Relaxed structures from a DFT study of interstitial Be at the Ga core of the 90° Shockley partial in GaSb (F-43m)

They can include metastable forms and reference structures, such as a clean host or a free molecule. Learned potentials proposed many of the starting structures, and made any amorphous part.

The defect in the dipole's cell (BeGa288Sb288), relaxed in r2SCAN:
577
Lattice="21.2393 -21.3152 0.0118 23.7565 21.3152 -0.032 0 0 17.3492" pbc="T T T"
Sb 22.112 -18.206 0.011
Ga 24.589 -17.307 0.012
Sb 24.486 -14.652 0.008
Sb 16.973 -14.634 0.011
Ga 19.483 -13.747 0.013
Ga 26.956 -13.724 0.005
Sb 11.882 -11.091 0.022
Sb 19.445 -11.085 0.009
Sb 26.922 -11.082 -0.001
Ga 21.956 -10.206 0.005
Sb 29.428 -7.57 -0.006
Sb 21.987 -7.546 0.006
Ga 24.496 -6.658 0.001
Ga 31.92 -6.71 0.016
Ga 9.304 -6.613 0.018
Ga 16.987 -6.641 0
Sb 31.966 -4.058 0.014
Sb 17.113 -3.979 -0.005
Sb 24.614 -3.997 0
Sb 9.212 -3.945 0.02
Ga 4.128 -3.112 0.014
Ga 19.666 -3.102 -0.002
Ga 27.125 -3.099 -0.008
Sb 20.026 -0.457 -0.003
Ga 1.182 0.448 0.019
Sb 8.295 3.107 0.017
Sb 22.857 3.106 -0.005
Sb 38.348 3.065 0.005
Ga 25.38 4.012 -0.006
Ga 40.843 4.021 -0.01
Ga 17.976 4.057 -0.009
Sb 33.098 6.607 0.023
Sb 18.072 6.689 0.01
Sb 25.501 6.668 -0.003
Ga 13.167 7.519 0.018
Ga 28.022 7.548 0.001
Ga 35.628 7.527 -0.005
Ga 20.55 7.566 -0.005
Sb 13.133 10.151 -0.008
Sb 20.573 10.21 0
Sb 28.063 10.212 -0.002
Ga 15.607 11.037 0.027
Ga 23.057 11.106 -0.008
Ga 30.58 11.101 0.012
Sb 23.015 13.76 -0.011
Sb 30.554 13.771 -0.003
Ga 18.05 14.568 -0.015
Ga 25.505 14.65 -0.012
Sb 25.392 17.306 -0.02
Ga 20.396 18.181 -0.017
Sb 3.708 -0.463 0.069
Ga 8.557 0.425 0.148
Sb 15.482 3.328 0.117
Ga 33.074 3.912 0.069
Sb 15.581 13.674 0.066
Ga 34.464 -3.266 0.187
Ga 15.171 0.726 0.249
Sb 34.982 -0.685 0.694
Ga 12.902 0.71 1.201
Sb 37.618 -0.658 1.92
Sb 13.237 -3.856 2.016
Sb 12.096 3.297 2.007
Sb 30.629 -11.109 2.142
Ga 13.175 -6.548 2.097
Ga 15.87 -3.035 2.143
Sb 31.105 -0.501 2.121
Sb 23.738 -0.444 2.149
Ga 26.286 0.461 2.091
Ga 42.5 0.471 2.142
Ga 7.019 4.047 2.129
Be 14.381 4.151 2.133
Ga 9.422 7.578 2.094
Ga 24.109 18.192 2.149
Sb 18.384 -18.191 2.18
Ga 20.874 -17.292 2.183
Sb 20.751 -14.64 2.178
Sb 28.19 -14.629 2.155
Ga 15.657 -13.791 2.18
Ga 23.245 -13.756 2.174
Sb 15.652 -11.101 2.172
Sb 23.202 -11.101 2.17
Ga 33.132 -10.299 2.158
Ga 10.622 -10.159 2.194
Ga 18.177 -10.205 2.18
Ga 25.693 -10.207 2.171
Sb 33.114 -7.672 2.163
Sb 25.718 -7.555 2.168
Sb 10.634 -7.459 2.181
Sb 18.215 -7.531 2.186
Ga 20.744 -6.657 2.176
Ga 28.212 -6.677 2.16
Sb 5.426 -3.987 2.196
Sb 20.871 -3.994 2.182
Sb 28.305 -4.02 2.161
Ga 38 -3.273 2.167
Ga 30.799 -3.16 2.186
Ga 23.399 -3.093 2.166
Ga 7.927 -3.05 2.227
Sb 16.443 -0.422 2.245
Ga 4.944 0.441 2.236
Ga 18.934 0.463 2.201
Sb 4.579 3.096 2.17
Sb 19.146 3.116 2.166
Sb 26.639 3.107 2.15
Ga 36.933 3.862 2.167
Ga 21.642 4 2.167
Ga 29.208 3.968 2.159
Sb 14.36 6.574 2.163
Sb 29.296 6.643 2.161
Sb 36.885 6.572 2.156
Sb 21.762 6.655 2.165
Ga 16.798 7.531 2.169
Ga 31.84 7.507 2.205
Ga 24.257 7.557 2.165
Sb 16.845 10.168 2.186
Sb 24.298 10.215 2.164
Sb 31.868 10.203 2.179
Ga 19.318 11.072 2.169
Ga 26.801 11.107 2.165
Sb 19.283 13.722 2.169
Sb 26.773 13.767 2.161
Ga 21.754 14.629 2.16
Ga 29.277 14.668 2.167
Sb 21.643 17.283 2.15
Sb 23.76 20.852 2.162
Ga 35.587 -6.822 2.274
Sb 34.287 3.01 2.291
Sb 35.559 -4.19 2.374
Sb 7.495 -0.406 2.436
Ga 10.465 0.956 2.518
Ga 33.549 0.443 2.611
Sb 12.718 -0.37 3.879
Ga 12.061 -2.971 4.224
Sb 41.218 -0.465 4.248
Ga 29.876 0.446 4.242
Ga 38.645 0.451 4.203
Sb 15.382 3.197 4.159
Ga 10.721 4.134 4.199
Sb 24.481 -14.657 4.344
Sb 16.969 -14.648 4.344
Ga 19.482 -13.759 4.344
Ga 26.96 -13.772 4.338
Sb 19.448 -11.098 4.342
Sb 26.909 -11.126 4.335
Ga 29.392 -10.259 4.316
Ga 14.395 -10.155 4.331
Ga 21.958 -10.216 4.339
Sb 21.992 -7.557 4.337
Sb 29.383 -7.627 4.327
Sb 14.413 -7.46 4.305
Ga 31.884 -6.857 4.331
Ga 24.495 -6.66 4.334
Sb 31.882 -4.239 4.329
Sb 24.613 -4.004 4.329
Ga 19.631 -3.079 4.346
Ga 27.117 -3.109 4.326
Sb 27.388 -0.455 4.302
Ga 1.21 0.458 4.347
Sb 22.871 3.107 4.33
Sb 38.316 3.097 4.32
Sb 8.241 3.24 4.31
Ga 17.891 3.983 4.325
Ga 25.396 4.007 4.323
Ga 40.84 4.007 4.309
Sb 18.033 6.637 4.328
Sb 25.516 6.671 4.326
Sb 10.677 6.757 4.252
Ga 20.518 7.529 4.33
Ga 35.629 7.511 4.336
Ga 13.174 7.569 4.282
Ga 28.038 7.561 4.326
Sb 13.13 10.196 4.328
Sb 20.556 10.18 4.332
Sb 28.086 10.234 4.327
Ga 23.04 11.088 4.333
Ga 30.609 11.145 4.337
Sb 23.003 13.744 4.33
Sb 30.615 13.834 4.328
Ga 18.051 14.592 4.346
Ga 25.491 14.636 4.327
Sb 25.371 17.291 4.321
Ga 20.403 18.199 4.315
Sb 22.121 -18.202 4.354
Ga 24.598 -17.305 4.353
Sb 11.882 -11.102 4.355
Ga 16.961 -6.603 4.351
Ga 9.383 -6.496 4.357
Sb 39.212 -4.075 4.362
Sb 17.055 -3.93 4.362
Sb 9.393 -3.781 4.358
Ga 4.097 -3.122 4.357
Sb 3.706 -0.467 4.378
Sb 20.006 -0.435 4.422
Ga 15.208 0.55 4.365
Ga 22.553 0.456 4.358
Sb 30.436 3.063 4.356
Sb 33.092 6.595 4.406
Ga 15.622 11.026 4.36
Sb 15.602 13.653 4.405
Ga 34.291 -3.293 4.54
Ga 33.056 3.899 4.466
Ga 8.746 0.653 4.675
Sb 33.803 -0.698 5.063
Ga 11.071 0.639 5.738
Sb 31.155 -0.674 6.26
Sb 37.662 -0.505 6.437
Ga 42.471 0.457 6.428
Sb 11.83 3.143 6.363
Ga 14.331 3.995 6.426
Ga 9.435 7.573 6.44
Sb 18.356 -18.202 6.516
Ga 20.854 -17.305 6.52
Sb 20.738 -14.649 6.518
Sb 28.196 -14.618 6.519
Ga 23.236 -13.769 6.516
Ga 15.704 -13.739 6.512
Sb 15.675 -11.068 6.496
Sb 23.192 -11.113 6.512
Sb 30.635 -11.107 6.484
Ga 33.128 -10.272 6.507
Ga 10.622 -10.164 6.522
Ga 18.198 -10.193 6.508
Ga 25.683 -10.225 6.502
Sb 25.7 -7.575 6.504
Sb 33.112 -7.642 6.524
Sb 10.631 -7.466 6.523
Sb 18.232 -7.53 6.502
Ga 20.758 -6.657 6.504
Ga 28.193 -6.716 6.498
Ga 13.165 -6.543 6.49
Sb 28.256 -4.072 6.501
Sb 5.42 -4.005 6.512
Sb 20.884 -3.999 6.5
Sb 13.214 -3.847 6.481
Ga 30.744 -3.276 6.477
Ga 37.959 -3.171 6.51
Ga 7.915 -3.052 6.518
Ga 23.412 -3.101 6.501
Ga 15.81 -2.985 6.542
Sb 23.762 -0.454 6.514
Ga 26.268 0.478 6.493
Sb 4.606 3.115 6.505
Sb 19.115 3.098 6.491
Sb 26.62 3.121 6.502
Ga 21.629 3.987 6.491
Ga 29.17 4.005 6.496
Ga 37.039 3.991 6.527
Ga 7.059 4.062 6.517
Sb 14.326 6.648 6.474
Sb 21.755 6.647 6.497
Sb 29.281 6.669 6.505
Sb 36.951 6.661 6.503
Ga 16.814 7.513 6.501
Ga 24.257 7.544 6.495
Ga 31.817 7.546 6.541
Sb 16.841 10.158 6.529
Sb 24.297 10.204 6.497
Sb 31.859 10.228 6.515
Ga 19.321 11.052 6.501
Ga 26.802 11.094 6.497
Sb 19.294 13.698 6.5
Sb 26.77 13.756 6.493
Ga 21.755 14.638 6.497
Ga 29.274 14.651 6.492
Sb 21.647 17.297 6.489
Ga 24.116 18.204 6.491
Sb 23.773 20.864 6.479
Ga 35.595 -6.809 6.578
Sb 35.565 -4.178 6.648
Sb 7.331 -0.439 6.642
Ga 4.85 0.454 6.558
Ga 18.678 0.46 6.572
Sb 34.52 3.063 6.636
Sb 16.064 -0.324 6.71
Ga 35.235 0.489 6.945
Sb 11.064 -0.423 8.241
Ga 30.144 0.448 8.542
Sb 14.443 -7.505 8.638
Ga 11.711 -3.014 8.563
Sb 27.561 -0.46 8.592
Sb 41.373 -0.468 8.634
Ga 38.893 0.437 8.56
Sb 30.475 3.091 8.635
Ga 10.699 4.088 8.555
Sb 10.654 6.713 8.607
Ga 13.141 7.552 8.642
Sb 22.124 -18.205 8.686
Ga 24.603 -17.31 8.684
Sb 24.491 -14.654 8.682
Sb 16.973 -14.633 8.687
Ga 19.484 -13.747 8.689
Ga 26.96 -13.726 8.676
Sb 11.881 -11.09 8.695
Sb 19.446 -11.085 8.684
Sb 26.925 -11.084 8.673
Ga 14.405 -10.185 8.667
Ga 21.957 -10.207 8.68
Ga 29.417 -10.214 8.653
Sb 29.428 -7.569 8.668
Sb 21.988 -7.548 8.68
Ga 24.497 -6.66 8.676
Ga 31.922 -6.714 8.686
Ga 9.3 -6.623 8.695
Ga 16.983 -6.635 8.669
Sb 31.966 -4.062 8.687
Sb 39.203 -4.104 8.655
Sb 9.21 -3.959 8.699
Sb 17.102 -3.972 8.659
Sb 24.616 -3.999 8.674
Ga 4.142 -3.101 8.694
Ga 19.658 -3.103 8.67
Ga 27.126 -3.1 8.666
Sb 20.013 -0.457 8.665
Ga 1.221 0.451 8.712
Ga 22.528 0.458 8.652
Sb 8.278 3.112 8.665
Sb 22.852 3.105 8.665
Sb 38.348 3.066 8.682
Sb 15.52 3.24 8.661
Ga 33.074 3.912 8.743
Ga 25.377 4.01 8.667
Ga 40.845 4.022 8.668
Ga 18 4.054 8.669
Sb 33.098 6.607 8.698
Sb 18.066 6.686 8.674
Sb 25.499 6.667 8.671
Ga 28.021 7.547 8.676
Ga 35.627 7.528 8.669
Ga 20.55 7.562 8.669
Sb 13.127 10.178 8.655
Sb 20.573 10.208 8.675
Sb 28.061 10.211 8.673
Ga 15.611 11.04 8.696
Ga 23.058 11.106 8.666
Ga 30.577 11.097 8.687
Sb 15.581 13.677 8.74
Sb 23.019 13.763 8.665
Sb 30.551 13.767 8.671
Ga 18.051 14.571 8.659
Ga 25.51 14.656 8.663
Sb 25.403 17.314 8.657
Ga 20.396 18.182 8.66
Sb 3.766 -0.446 8.774
Ga 8.594 0.437 8.777
Ga 34.463 -3.267 8.861
Ga 14.955 0.684 9.002
Sb 34.977 -0.686 9.367
Ga 12.673 0.669 10.023
Sb 37.612 -0.658 10.595
Sb 13.232 -3.856 10.686
Sb 11.886 3.158 10.698
Sb 28.194 -14.624 10.831
Ga 23.249 -13.758 10.849
Sb 15.65 -11.098 10.846
Sb 23.205 -11.102 10.845
Sb 30.63 -11.104 10.818
Ga 33.13 -10.294 10.834
Ga 25.696 -10.211 10.846
Sb 33.114 -7.668 10.839
Sb 25.719 -7.558 10.843
Ga 20.743 -6.658 10.848
Ga 28.213 -6.678 10.835
Ga 13.174 -6.544 10.772
Sb 28.305 -4.021 10.836
Ga 37.998 -3.272 10.842
Ga 23.397 -3.095 10.838
Ga 15.863 -3.038 10.813
Sb 31.105 -0.504 10.796
Sb 23.742 -0.446 10.814
Ga 26.289 0.46 10.761
Ga 42.507 0.474 10.817
Sb 4.598 3.101 10.847
Sb 19.153 3.104 10.841
Sb 26.638 3.107 10.823
Ga 36.932 3.864 10.842
Ga 21.649 4.001 10.84
Ga 29.208 3.968 10.833
Ga 7.034 4.054 10.802
Ga 14.298 4.15 10.806
Sb 29.297 6.643 10.835
Sb 36.884 6.574 10.831
Sb 21.763 6.656 10.839
Sb 14.356 6.758 10.842
Ga 9.423 7.585 10.772
Ga 16.851 7.557 10.847
Ga 24.26 7.561 10.839
Sb 24.303 10.221 10.839
Ga 19.33 11.084 10.844
Ga 26.807 11.115 10.839
Sb 19.288 13.731 10.843
Sb 26.784 13.779 10.836
Ga 21.76 14.635 10.835
Ga 29.291 14.683 10.843
Sb 21.648 17.288 10.825
Ga 24.116 18.195 10.824
Sb 23.77 20.854 10.837
Sb 18.391 -18.189 10.855
Ga 20.883 -17.292 10.858
Sb 20.754 -14.639 10.852
Ga 15.656 -13.788 10.855
Ga 10.622 -10.159 10.869
Ga 18.176 -10.202 10.853
Sb 10.635 -7.462 10.857
Sb 18.212 -7.529 10.855
Ga 35.587 -6.821 10.949
Sb 5.451 -3.967 10.871
Sb 20.869 -3.996 10.851
Ga 30.8 -3.164 10.861
Ga 7.959 -3.021 10.91
Sb 16.42 -0.424 10.9
Ga 5.076 0.458 10.928
Ga 18.914 0.45 10.868
Ga 31.84 7.507 10.88
Sb 16.855 10.19 10.862
Sb 31.868 10.202 10.853
Sb 35.557 -4.19 11.049
Sb 34.287 3.01 10.966
Sb 7.667 -0.359 11.11
Ga 33.548 0.443 11.286
Sb 12.675 -0.37 12.561
Ga 12.08 -2.964 12.907
Sb 41.212 -0.466 12.915
Ga 29.874 0.446 12.915
Ga 38.641 0.453 12.874
Ga 10.686 4.109 12.901
Sb 10.662 6.736 12.926
Sb 22.132 -18.201 13.029
Ga 24.611 -17.305 13.032
Sb 24.484 -14.657 13.02
Sb 16.969 -14.646 13.016
Ga 19.482 -13.757 13.017
Ga 26.965 -13.775 13.017
Sb 11.882 -11.102 13.03
Sb 19.447 -11.096 13.014
Sb 26.912 -11.128 13.012
Ga 29.393 -10.259 12.995
Ga 14.393 -10.151 13.007
Ga 21.958 -10.216 13.012
Sb 21.991 -7.557 13.01
Sb 29.383 -7.626 13.004
Sb 14.411 -7.456 12.982
Ga 31.885 -6.86 13.011
Ga 24.494 -6.66 13.008
Ga 16.961 -6.605 13.024
Ga 9.386 -6.496 13.034
Sb 31.882 -4.241 13.006
Sb 39.211 -4.075 13.035
Sb 24.612 -4.004 13.002
Sb 17.054 -3.934 13.031
Sb 9.413 -3.784 13.037
Ga 4.11 -3.116 13.028
Ga 19.631 -3.086 13.017
Ga 27.116 -3.109 13
Sb 3.756 -0.457 13.032
Sb 27.387 -0.455 12.974
Ga 15.166 0.448 13.043
Ga 1.244 0.46 13.008
Ga 22.564 0.456 13.021
Sb 15.441 3.113 12.963
Sb 22.873 3.107 13.005
Sb 30.435 3.062 13.03
Sb 38.317 3.098 12.994
Sb 8.216 3.23 13.007
Ga 17.931 3.985 13.004
Ga 25.398 4.008 12.995
Ga 40.841 4.009 12.981
Sb 18.036 6.638 13.016
Sb 25.517 6.672 13
Ga 20.524 7.53 13.007
Ga 35.628 7.512 13.011
Ga 13.138 7.593 13.016
Ga 28.039 7.563 13
Sb 13.121 10.215 13.016
Sb 20.559 10.182 13.007
Sb 28.088 10.236 13.002
Ga 15.621 11.026 13.041
Ga 23.044 11.091 13.008
Ga 30.61 11.146 13.012
Sb 23.008 13.747 13.004
Sb 30.619 13.835 13.004
Ga 18.05 14.592 13.021
Ga 25.497 14.641 13.001
Sb 25.381 17.297 12.994
Ga 20.402 18.199 12.987
Sb 20.023 -0.443 13.074
Ga 33.056 3.898 13.14
Sb 33.092 6.595 13.08
Sb 15.601 13.653 13.08
Ga 34.29 -3.293 13.216
Ga 8.777 0.663 13.386
Sb 33.802 -0.698 13.74
Ga 11.067 0.684 14.369
Sb 31.152 -0.673 14.935
Sb 37.662 -0.505 15.109
Ga 42.47 0.457 15.087
Sb 11.839 3.156 15.054
Ga 9.435 7.568 15.119
Sb 23.77 20.863 15.126
Sb 18.356 -18.202 15.187
Ga 20.854 -17.305 15.191
Sb 20.738 -14.649 15.191
Sb 28.196 -14.621 15.203
Ga 23.235 -13.768 15.189
Ga 15.704 -13.739 15.185
Sb 15.675 -11.067 15.17
Sb 23.191 -11.112 15.186
Sb 30.635 -11.111 15.162
Ga 33.127 -10.273 15.206
Ga 10.623 -10.163 15.198
Ga 18.198 -10.193 15.182
Ga 25.682 -10.224 15.177
Sb 25.699 -7.574 15.179
Sb 33.112 -7.642 15.208
Sb 10.635 -7.465 15.199
Sb 18.232 -7.53 15.176
Ga 20.758 -6.657 15.179
Ga 28.192 -6.715 15.174
Ga 13.169 -6.538 15.172
Sb 28.254 -4.071 15.176
Sb 5.424 -4.004 15.186
Sb 20.885 -4 15.173
Sb 13.217 -3.841 15.168
Ga 30.744 -3.275 15.152
Ga 37.959 -3.171 15.184
Ga 23.412 -3.1 15.174
Ga 7.918 -3.05 15.182
Ga 15.823 -3.009 15.227
Sb 23.762 -0.452 15.186
Ga 4.852 0.454 15.241
Ga 18.735 0.458 15.229
Ga 26.267 0.478 15.166
Sb 4.606 3.115 15.195
Sb 19.128 3.1 15.18
Sb 26.62 3.122 15.176
Ga 14.343 3.992 15.183
Ga 21.638 3.99 15.17
Ga 29.169 4.006 15.169
Ga 37.039 3.992 15.201
Ga 7.06 4.057 15.213
Sb 14.33 6.646 15.166
Sb 21.759 6.649 15.175
Sb 29.282 6.67 15.179
Sb 36.951 6.661 15.177
Ga 16.817 7.516 15.191
Ga 24.261 7.546 15.169
Ga 31.818 7.547 15.215
Sb 16.841 10.159 15.207
Sb 24.3 10.206 15.173
Sb 31.86 10.229 15.19
Ga 19.321 11.053 15.177
Ga 26.804 11.095 15.171
Sb 19.293 13.699 15.174
Sb 26.772 13.757 15.168
Ga 21.755 14.638 15.17
Ga 29.277 14.652 15.166
Sb 21.646 17.297 15.161
Ga 24.115 18.203 15.16
Ga 35.595 -6.809 15.255
Sb 35.565 -4.178 15.322
Sb 7.336 -0.435 15.315
Sb 16.151 -0.354 15.349
Sb 34.52 3.062 15.31
Ga 35.235 0.489 15.62
Sb 11.082 -0.383 16.913
Ga 30.141 0.449 17.217
Ga 38.896 0.436 17.229
Ga 14.406 -10.188 17.343
Ga 29.415 -10.215 17.329
Sb 14.447 -7.508 17.315
Sb 39.203 -4.105 17.328
Ga 11.72 -2.992 17.257
Sb 27.557 -0.458 17.268
Sb 41.378 -0.467 17.301
Ga 22.537 0.459 17.33
Sb 30.474 3.092 17.31
Ga 10.718 4.085 17.259
Sb 10.664 6.713 17.282
